First-principles data

We ran PBEsol (partly with r2SCAN force constants) + T-matrix and Boltzmann transport on a Pt dopant on a C site in 4H-SiC (4H polytype, quasi-cubic (k) C site, neutral, 1e20 defects/cm³) (remark: the same calculation in r2SCAN missed its lab check; from a small supercell, whose images affect the defect strongly) and found that its mean phonon-defect scattering rate from the force-constant change alone (2 THz) is 0.38 ns⁻¹, its mean phonon-defect scattering rate from the force-constant change alone (3 THz) is 2.3 ns⁻¹, its mean phonon-defect scattering rate from the force-constant change alone (4 THz) is 10 ns⁻¹, its mean phonon-defect scattering rate from the force-constant change alone (6 THz) is 150 ns⁻¹, its mean phonon-defect scattering rate from the force-constant change alone (8 THz) is 130 ns⁻¹ and its mean phonon-defect scattering rate from the force-constant change alone (12 THz) is 110 ns⁻¹.